Computed values

Crystal & Symmetry & System & Method & Remark & Work function [eV] & experiment \\
\hline
(10-10) In1 Pt4 Sc3 surface & R-3m, no. 166 & slab thickness = 4.0 Å & PBEsol & - & 3.53 & - \\
(110) C1 N3 Ti4 surface & P2/c, no. 13 & slab thickness = 7.6 Å & PBEsol & - & 2.92 & - \\
(11-20) beta-polonium surface & - & slab thickness = 11.9 Å & SG4 & - & 4.32 & - \\
Au5Ag4Zn4 & I4/m & (110) surface, 7.1 Å film & PBEsol & - & 4.06 & - \\
(11-20) vanadium monoxide surface & R-3m, no. 166 & slab thickness = 6.6 Å & HSE06 & - & 3.80 & - \\
V5Ga3 & I-4m2 & (100) surface, 9.1 Å film & HSE06 & - & 4.49 & - \\
Si1 W1 & - & (101) film, roughly 11 Å in thickness, outermost Si sites occupied by Al & r²SCAN & - & 4.65 & - \\
NbIr & Pmma & (100) surface, 13.7 Å film & r²SCAN+SOC & - & 4.26 & - \\
(010) Co2 La1 Zn5 surface & Immm, no. 71 & slab thickness = 7.2 Å & BEEF-vdW & - & 4.19 & - \\
(100) Cu4 Pt3 surface & C2/m, no. 12 & slab thickness = 10.4 Å & PBEsol & - & 4.93 & - \\
CrIr2Rh & Ama2 & (100) surface, 8.5 Å film & r²SCAN+rVV10 & doubtful & 5.14 & - \\
Mo4 S4 Se6 W1 & - & antimony substituting for selenium (site 1 of 6) in a sheet, sublattice concentration 1/12 & HSE06 & doubtful: the run may have ended in a false, metastable or unconverged electronic or spin state & 5.75 & - \\
CaPdAgZn & R3m & (11-20) surface, 6.6 Å film & HSE06 & - & 3.84 & - \\
(110) Bi3 Se2 Te2 surface & C2/m, no. 12 & slab thickness = 12.5 Å & PBEsol & - & 4.22 & - \\
(110) S4 Ti5 surface & I4/m, no. 87 & slab thickness = 13.2 Å & PBEsol & - & 3.58 & - \\
(010) Al6 Cu2 Ru1 W1 surface & Amm2, no. 38 & slab thickness = 4.3 Å & r²SCAN+SOC & - & 4.28 & - \\
(001) Sc1 W1 surface & P4/nmm, no. 129 & slab thickness = 7.5 Å & SOGGA & - & 2.96 & - \\
(110) Mo1 Nb1 Ta1 W1 surface & P4mm, no. 99 & slab thickness = 4.5 Å & PBEsol & - & 4.60 & - \\
(110) Bi1 Co1 Cu1 In1 surface & Pmc2$_1$, no. 26 & slab thickness = 6.4 Å & r²SCAN & - & 4.06 & - \\
(10-10) La3 S1 Te2 surface & P-3m1, no. 164 & slab thickness = 11.2 Å & TASK & - & 2.68 & - \\
silicon telluride & - & neutral vacancy on the silicon sublattice (4-fold site) in a sheet, 30-atom host supercell & r²SCAN & - & 4.73 & - \\
(110) Au5 In1 Y4 surface & P4/mmm, no. 123 & slab thickness = 5.0 Å & HSE03 & - & 3.41 & - \\
HfN & P63/mmc & (11-20) surface, 4.7 Å film & PBEsol & - & 3.48 & HfN (Fm-3m): work function = 3.7 eV \\
Zr4NbZn5 & P4/mmm & (110) surface, 9.5 Å film & r²SCAN & - & 4.17 & - \\
(010) Mo11 Ti1 surface & Cmmm, no. 65 & slab thickness = 13.2 Å & PBEsol & - & 4.65 & - \\
(001) Al12 Cr1 surface & Im-3, no. 204 & slab thickness = 7.5 Å & HSE06 & - & 4.07 & - \\
(10-10) Ga1 Mg2 Ru1 surface & P6$_3$/mmc, no. 194 & slab thickness = 14.9 Å & r²SCAN & - & 3.61 & - \\
Hf2ZrTaSi2 & Fmm2 & (110) surface, 8.9 Å film & r²SCAN+SOC & - & 3.64 & - \\
(11-20) Al1 C2 Ga1 Ta4 surface & P-6m2, no. 187 & slab thickness = 6.2 Å & HSE06 & - & 3.78 & - \\
(001) Cu2 Ge3 Sr3 surface & Cmcm, no. 63 & slab thickness = 7.9 Å & PBEsol & - & 3.68 & - \\
(110) Hf2 In3 Mg1 surface & P4/mmm, no. 123 & slab thickness = 6.6 Å & r²SCAN & - & 4.06 & - \\
Mo2Si3C5 & Imm2 & (010) surface, 7.6 Å film & r²SCAN & - & 5.12 & - \\